[r²SCAN+U] trigonal Sr3Ta2MoO9 (P-3m1): resistivity times mean free path along worst axis = 48.2 ×10⁻¹⁶ Ω m², spin polarisation of current = -100 %